low-density a-InGaZnO4 model with ρ = 5.24 g·cm⁻³, O atom (bonded to 2 In and 2 Zn at 2.00 to 2.35 Å), melt-quench model no. 7, without defects
functional: DFT (r2SCAN)
remark: such values missed their lab check; a learned potential made the glass; the sign means little, as η is near 1
quadrupole coupling C_Q of ¹⁷O: -1.72 MHz
field-gradient asymmetry η: 1